{"compound": "zinc-blende GaAs", "space_group": "F-43m", "system": "As on Ga's site next to Mg on Ga's site, charge -1", "method": "DFT-r2SCAN", "net Bader charge of one arsenic atom located 1.5 Å from the centre of the defect [e]": -0.77, "net Bader charge of one arsenic atom located 2.0 Å from the centre of the defect [e]": 0.22, "average net Bader charge of 2 arsenic atoms at a distance of 3.2 Å from the defect centre [e]": -0.58, "average net Bader charge of 2 arsenic atoms at a distance of 3.3 Å from the defect centre [e]": -0.94, "average net Bader charge of 2 gallium atoms at a distance of 3.5 Å from the defect centre [e]": 0.66, "q_Bader(As) for one atom 4.4 Å from the defect center (lower of 2 distinct values at this distance) [e]": -0.93}